{"compound": "tetragonal intermetallic Ni2AuIn", "space_group": "P4/mmm", "method": "HSE12s", "DOS within ~0.2 eV of E_F [states/eV per atom]": 0.223, "shear modulus (VRH average) [GPa]": 64.18, "Young's modulus (Voigt–Reuss–Hill average) [GPa]": 169.2, "single-crystal elastic constant C11 [GPa]": 230.6, "single-crystal elastic constant C12 [GPa]": 109.7, "single-crystal elastic constant C13 [GPa]": 130.8}
{"compound": "tetragonal ordered Mg0.2Zn0.8", "space_group": "I4/m", "method": "r²SCAN", "DOS within ~0.2 eV of E_F [states/eV per atom]": 0.296, "Drude plasma energy ħω_p averaged over directions [eV]": 9.252, "Drude plasma frequency for light polarized in the basal plane [eV]": 9.431, "c-axis unscreened plasma energy [eV]": 8.884, "(ρλ)_avg over directions [10⁻¹⁶ Ω m²]": 7.725, "basal-plane ρλ [10⁻¹⁶ Ω m²]": 7.506}